First-principles data

* AlBa₄Ga₄Si₃ (space group I4̄2m): r²SCAN formation energy from the elements -0.3 eV atom⁻¹
* Na2CaPbCl6 (space group R3): PBEsol C44 11.68 GPa, ν_H 0.338, polycrystalline P-wave velocity 3.442 km/s, polycrystalline transverse sound velocity 1.702 km/s, elastic Debye temperature θ_D 189.5 K
* InAl4P2As3 (space group R3m): HISS calculated band gap 1.6 eV
* Co₄Ge₄LuY (space group Cmmm): PET-OMat-S (machine-learned potential) formation energy from the elements -0.6 eV atom⁻¹
* GeHfPd (space group F4̄3m): HSE06 calculated band gap 0.8 eV
* Ag7P (space group Fm-3m): BLYP V/N 19 A^3/atom
* MgGa2HfO6 (space group R3): r2SCAN+D3(BJ) formation energy from the elements -2.8 eV atom⁻¹
* AlBaCuSi₂ (space group I4̄m2), +0.8% strain applied along the [001] axis: SevenNet-l3i5 (machine-learned potential) lowest ω_opt(Γ) (< 0 if imaginary) 59.44 cm-1
* Ba2H3I (space group P-3m1): PBEsol formation energy from the elements -1.0 eV atom⁻¹
* Pb6SSe5 (space group C2/m), +0.5% biaxial strain in the (100) plane: HISS V/N 29 A^3/atom
* HgTe (space group F4̄3m), 2 GPa: HISS calculated min. direct gap 0.374 eV; vs experimental value: HgTe (F-43m) at ambient pressure: band gap 0.0 eV (300 K)
* CoGa₃La (space group I4mm): HSE06 density of states N(E) averaged over approximately E_F ± 0.2 eV 0.585 states/eV per atom